Task: estimate the r²SCAN+rVV10 result for a surface F atom (bonded to Hf, and to B of the adsorbate; 0.5 Å below the adsorbate-free surface's top heavy atom) beside intact adsorbed BF3 on monoclinic HfO$_2$ ($\bar{1}$11) surface after fluorination (18.3 × 10¹⁴ F atoms/cm²) (adsorption density 0.76 nm⁻²) (remark: the surface is metastable, as it has a lower form; a bond of the surface opens).
Answer: d(F–Hf) 2.07 Å and F–B(ads) bond length 1.57 Å